crystal, case, functional, remark, "defect-induced Ti 2p core-level binding energy shift (initial-state approximation, single atom at 2.1 Å from the defect centre, 3rd highest in value of 3 groups there) [eV]", "initial-state Ti 2p binding-energy shift caused by the defect, mean over 2 atoms 2.1 Å from the defect's centre, the 2nd highest in value of 3 sorts there [eV]", "defect-induced Ti 2p core-level binding energy shift (initial-state approximation, single atom at 2.1 Å from the defect centre, highest-valued of 3 groups there) [eV]", defect-induced initial-state Ti 2p core-level shift for one atom 2.2 Å from the defect center [eV], initial-state O 1s core-level shift (CLS) in binding energy due to the defect for a single atom at 2.8 Å from its centre (lower in value of 2 inequivalent sites there) [eV], initial-state contribution to the defect-induced O 1s binding-energy shift ΔEB of an individual atom 2.8 Å from the defect center (algebraically higher of 2 distinct shifts at that distance) [eV]
TiN(001)/m-ZrO₂(010)/TiN(001) stack with 5.5 extra O atoms per nm², "C on N's site (in the electrode's outer plane; nearest its centre are C at 0.0 Å, Ti at 2.1 Å and Ti at 2.1 Å) in a stack", PBEsol on r2SCAN geometries, atoms' shifts narrowly missed their lab check; one small model of the interface, -0.35, -0.24, -0.12, -0.19, -0.11, -0.05